DFT results

Hf4GeC3 (Pm-3m) by PBEsol -> longitudinal speed of sound in a polycrystal 5.669 km/s, transverse speed of sound in a polycrystal 3.392 km/s, elastic Debye temperature 463.5 K